First-principles data

crystal	symmetry	system	method	remark	result
ScAlN₂	P4/mmm, tetragonal	(001) plane strained biaxially by +1%	GW (G0W0@PBE)	-	calculated lowest direct bandgap 1.786 eV
ZrTe2	-	sheet	HSEsol	doubtful: this k-mesh is coarse for a metal	E_vac − E_F 4.95 eV